Computed values

amorphous InGaZnO4, Ga atom (bonded to 4 O; 2.99 Å from the defect) at an O vacancy holding one H (charge -1; as H on metal; the missing O was bonded to 1 In and 2 Zn; nearest metals Zn at 1.9 Å, In at 2.2 Å, Zn at 2.4 Å, Ga at 3.0 Å and Zn at 3.5 Å) / LAK on r²SCAN geometries (remark: such values missed their lab check; a learned potential made the glass; metals trap two of the electrons, and in HSE06 such forms are almost never as stable as charge +1) / quadrupole coupling C_Q of ⁷¹Ga 15.6 MHz
Ga₂O₃ with an amorphous structure, Ga atom (bonded to 4 O; 3.90 Å from the defect) at an O vacancy holding one H (charge -1; as H on metal; the missing O was bonded to 3 Ga; nearest metals Ga at 1.6 Å, Ga at 1.6 Å, Ga at 2.1 Å, Ga at 3.3 Å and Ga at 3.4 Å) / HSE06 on r²SCAN geometries (remark: such values missed their lab check; a learned potential made the glass; metals trap two of the electrons, and in HSE06 such forms are almost never as stable as charge +1) / quadrupole coupling C_Q of ⁷¹Ga 34.6 MHz
amorphous 1:2:1 indium-gallium-zinc oxide, Ga atom (bonded to 4 O at 1.86 to 1.87 Å), no defects, quench #4 / LAK on r²SCAN geometries (remark: such values missed their lab check; a learned potential made the glass) / quadrupole coupling C_Q of ⁷¹Ga -4.9 MHz